DFT results

According to r2SCAN+rVV10, the 8-formula-unit CaTiO3 perovskite supercell with 4 Ba substituted for Ca and 4 Zr for Ti (single stress-free SQS cell, P1) (remark: not checked against measurements) has an average bond length dav of Zr of 2.083 angstrom, a shortest Zr–X bond (X = any bonded atom) of 2.004 angstrom, an effective CN of Zr atoms of 5.8, a maximum atomic displacement of Zr relative to its ideal position of 0.16 angstrom and a maximum atomic displacement of O relative to its ideal position of 0.60 angstrom.